one adsorbed platinum atom at a step with a triangular microfacet (B type) on the (111) surface of palladium; transition-state theory on RPBE with PBEsol's prefactor (remark: the same calculation in r2SCAN+rVV10 missed its lab check on barriers; the adatom is metastable, as it's lower once it enters or rearranges the surface; the slab's magnetism may be an artefact); k_edge per path for hopping along the step foot (T = 25 °C): 580 s⁻¹; k_edge per path for hopping along the step foot (T = 100 °C): 48000 s⁻¹; k_edge per path for hopping along the step foot (T = 250 °C): 7.2e+06 s⁻¹; k_edge per path for hopping along the step foot (T = 400 °C): 1.2e+08 s⁻¹
a single Ru adatom at a B step (with a triangular microfacet), with Ni in every third site of its edge, of Ru(0001); transition-state theory on r²SCAN+rVV10 with PBEsol's prefactor (remark: this method missed its lab check on barriers; the program warned about an electronic state; functionals disagree on its spin; the slab's magnetism may be an artefact; the added element's arrangement is assumed); k_edge per path for hopping along the step foot (T = 25 °C): 51 s⁻¹; k_edge per path for hopping along the step foot (T = 100 °C): 6400 s⁻¹; k_edge per path for hopping along the step foot (T = 250 °C): 1.6e+06 s⁻¹; k_edge per path for hopping along the step foot (T = 400 °C): 3.3e+07 s⁻¹
a single Mo adatom at a B step (with a triangular microfacet) of Os(0001); transition-state theory on PBEsol with r²SCAN+rVV10's prefactor (remark: the same calculation in r2SCAN+rVV10 missed its lab check on barriers); k_edge per path for hopping along the step foot (T = 25 °C): 0.029 s⁻¹; k_edge per path for hopping along the step foot (T = 100 °C): 18 s⁻¹; k_edge per path for hopping along the step foot (T = 250 °C): 27000 s⁻¹; k_edge per path for hopping along the step foot (T = 400 °C): 1.6e+06 s⁻¹
single adatom of Mn at a step of type A (square microfacet) on Pt(111); transition-state theory on RPBE with PBEsol's prefactor (remark: the same calculation in r2SCAN+rVV10 missed its lab check on barriers); k_edge per path for hopping along the step foot (T = 25 °C): 4300 s⁻¹; k_edge per path for hopping along the step foot (T = 100 °C): 290000 s⁻¹; k_edge per path for hopping along the step foot (T = 250 °C): 3.5e+07 s⁻¹; k_edge per path for hopping along the step foot (T = 400 °C): 4.9e+08 s⁻¹
Cu adatom at a close-packed Ni(100) step; transition-state theory on RPBE (remark: the same calculation in r2SCAN+rVV10 missed its lab check on barriers); k_edge per path for hopping along the step foot (T = 25 °C): 4.2e+07 s⁻¹; k_edge per path for hopping along the step foot (T = 100 °C): 4.1e+08 s⁻¹; k_edge per path for hopping along the step foot (T = 250 °C): 5.5e+09 s⁻¹; k_edge per path for hopping along the step foot (T = 400 °C): 2.3e+10 s⁻¹
one adsorbed platinum atom at a step with a triangular microfacet (B type) on the (111) surface of aluminum; transition-state theory on PBEsol with r²SCAN+rVV10's prefactor (remark: the same calculation in r2SCAN+rVV10 missed its lab check on barriers; the adatom is metastable, as it's lower once it enters or rearranges the surface; the prefactor is assumed, and may be tenfold off); k_edge per path for hopping along the step foot (T = 25 °C): 6600 s⁻¹; k_edge per path for hopping along the step foot (T = 100 °C): 340000 s⁻¹; k_edge per path for hopping along the step foot (T = 250 °C): 3e+07 s⁻¹; k_edge per path for hopping along the step foot (T = 400 °C): 3.7e+08 s⁻¹
one adsorbed chromium atom at a step with a triangular microfacet (B type) on the (111) surface of silver; transition-state theory on PBEsol with r²SCAN+rVV10's prefactor (remark: the same calculation in r2SCAN+rVV10 missed its lab check on barriers); k_edge per path for hopping along the step foot (T = 25 °C): 4.1e+07 s⁻¹; k_edge per path for hopping along the step foot (T = 100 °C): 3.6e+08 s⁻¹; k_edge per path for hopping along the step foot (T = 250 °C): 4.2e+09 s⁻¹; k_edge per path for hopping along the step foot (T = 400 °C): 1.7e+10 s⁻¹